Simulation summary

When NaCu3Te2 (R-3m) is calculated with r2SCAN, the formation energy is -0.3 eV/atom.

When Ce6GaS12 (R-3) is calculated with r2SCAN+rVV10, the formation energy is -2.0 eV/atom.